Computed values

Formula	Space group	Method	K0 [GPa]	lab value
IrNbW₂	P4₂/mmc, No. 131	SevenNet-l3i5 (machine-learned potential)	282	-
Cu₇P	Fm3̄m, No. 225	GFN1-xTB (tight binding)	91	-
B2 VRu	Pm-3m	DFT-PBEsol	276	-
Ni₂Pd₂V	C2/m, No. 12	DFT-PBEsol	223	-
cubic disodium sulfide	-	PET-OMAD-S (machine-learned potential)	28	bulk modulus = 49.4 GPa (antifluorite, isothermal, literature value used as model input)
Mg2Pd3Zn	P4/mmm	HSE12	111	-
Al₂NP	R3m, No. 160	DFT (LDA)	115	-
Ba₂KO₅Ta	Immm, No. 71	DFT-PBEsol	90	-